DFT results

HSE06 gives tetragonal LaAgOS (P4/nmm) a computed minimum direct band gap of 2.38 eV and a computed energy gap including spin-orbit interaction of 2.35 eV.
r²SCAN gives Y2CoRu3Si4 (P-4m2) a density of 6.74 g/cm^3, an energy relative to competing phases of 14 meV atom⁻¹, a cohesive energy (E_coh) of 5.95 eV atom⁻¹ and a total density of states (TDOS) at EF of 0.44 per eV per atom.
r²SCAN+U gives CsTiVF6 (Imma) a modulus of elasticity in shear of 23 GPa and an elastic modulus (E) of 59 GPa.
phonons alone in r²SCAN, at 300 K gives hexagonal BaAg2Zn3 (P6/mmm) an electron λ_mfp (300 K, r2SCAN) of 4.1 nm.
HSE06 gives cubic YbF2 a computed minimum direct band gap of 2.02 eV.
r²SCAN+rVV10 gives the rhombohedral Tl3AsSe3 (0001) surface (R3m) a surface energy of 0.32 J/m^2.
Boltzmann equation in r²SCAN predicts that monoclinic Al2Ge2O7 (C2/c) has a proportion of κL due to wave-like phonon tunnelling at 300 K (Boltzmann equation, r2SCAN) of 5.00 %, an anisotropy factor κ_lat(max)/κ_lat(min) at T = 300 K from the BTE with the r2SCAN meta-GGA of 1.07, a 300 K lattice thermal conductivity (LTC) in the lowest-κ direction from r2SCAN Boltzmann transport calculations of 11.63 W/m-K, a mean phonon Γ/ω at 300 K (r2SCAN BTE) of 1.30 % and a lattice thermal conductivity (κxx + κyy + κzz)/3 at 300 K (r2SCAN, BTE) of 12.09 W/m-K.
PBEsol, with the gap widened to HSE06's gives tetragonal AgAl3As2Te2 (P-4m2) an electronic part of the relative permittivity after widening the bandgap to that of HSE06 of 8.0 and a static permittivity εs (HSE06-corrected band gap) of 9.9.
r²SCAN predicts that orthorhombic LaIrIn2 (Cmcm) has an atomic volume of 23.4 A^3/atom.
r²SCAN predicts that cubic UMn (I213) has a highest magnetic moment on any atom of 3.11 Bohr magnetons, a magnetization of 0.39 T and a magnitude of the spin polarisation P at the Fermi energy of 38 %.
Boltzmann equation in r²SCAN predicts that Ruddlesden–Popper Sr3Sn2O7 (Cmc21) (temperature: 300) has a directionally averaged lattice contribution to the thermal conductivity at 300 K (DFT, r2SCAN) of 2.54 W/m-K, a 300 K lattice thermal conductivity (LTC) in the lowest-κ direction from r2SCAN Boltzmann transport calculations of 2.15 W/m-K, an anisotropy factor κ_lat(max)/κ_lat(min) at T = 300 K from the BTE with the r2SCAN meta-GGA of 1.34, a mean phonon Γ/ω at 300 K (r2SCAN BTE) of 3.70 % and a proportion of κL due to wave-like phonon tunnelling at 300 K (Boltzmann equation, r2SCAN) of 22.00 %.
r²SCAN+U predicts that alpha-NaMnO2 (C2/m) has a computed minimum direct band gap of 2.24 eV.
r²SCAN predicts that orthorhombic CuPtSbS3 (P212121) has a modulus of elasticity in shear of 28 GPa and an elastic modulus (E) of 73 GPa.
r²SCAN predicts that the monoclinic AgBiW2O8 (1 1 0) surface (C2/m) has a surface energy of 0.34 J/m^2.
r²SCAN gives the monoclinic Ba2AuTaO6 (1 0 -1) surface (P21/m) a surface energy of 0.91 J/m^2.
r²SCAN gives orthorhombic PrRu2Al10 (Cmcm) a formation energy from the elements of -0.56 eV atom⁻¹.
r²SCAN+U gives monoclinic Na2MnO3 (C2/m) a highest magnetic moment on any atom of 2.68 Bohr magnetons, a magnetization of 0.00 T and an energy of the lowest non-ferromagnetic order relative to the ferromagnetic state of -10 meV per magnetic atom.
r²SCAN+rVV10 predicts that the (021) surface of Pb6S5 (C2/m) has a work function of 3.36 eV.
r²SCAN+rVV10 gives kermesite (Sb2OS2) (P-1) a modulus of elasticity in shear of 20 GPa and an elastic modulus (E) of 47 GPa.
r²SCAN gives Li5ZnTl (R3m) a modulus of elasticity in shear of 14 GPa and an elastic modulus (E) of 35 GPa.
r²SCAN, with independent particles predicts that rock-salt ScP (Fm-3m) has a film k at 248 nm of 2.24 and a refractive index n of the film at 248 nm of 2.22.
r²SCAN+U gives double perovskite Ba2MnMoO6 (remark: without scattering by spins) a BTE-calculated LTC along the a axis at 300 K using r2SCAN+U of 3.61 W/m-K, a b-axis κL at 300 K from the phonon BTE with r2SCAN+U of 3.61 W/m-K, a c-axis lattice thermal conductivity at 300 K from the Boltzmann transport equation with r2SCAN+U of 3.61 W/m-K, a lattice thermal conductivity along the most conductive direction at 300 K (BTE, r2SCAN+U) of 3.61 W/m-K and an average lattice thermal conductivity of the isotopically pure crystal at 300 K (BTE, r2SCAN+U) of 3.63 W/m-K.
r²SCAN predicts that orthorhombic Co2Pd (Pnma) has a B0 of 194 GPa.
AMSET without the carriers' screening of phonons (r²SCAN's bands fitted to HSE06's, with spin-orbit coupling) gives pyrite-type CdSe2 (Pa-3) an electron mobility at 300 K (AMSET) of 38 cm2/V·s, an AMSET power factor at 300 K and optimal electron doping of 13.2 μW/(cm K²), a Seebeck coefficient calculated with AMSET at 300 K and an electron concentration of 10¹⁹ cm⁻³ of -355 μV/K, a peak n-type ZT at 300 K with an assumed lattice thermal conductivity of 0.32, an AMSET electron mobility along the second-best axis at 300 K of 38 cm2/V·s and an intrinsic electron–polar-phonon scattering rate at 300 K of 86.3 per ps.